Calculated properties

- GaAl3P4 (P-43m), Ru on Ga's site, an ordered alloy: DD-RSH-CAM distance from the Ru atom to its nearest neighbour, P (charge -2) 2.37 Å, displacement of the Ru atom from the lattice site (charge -2) 0.00 Å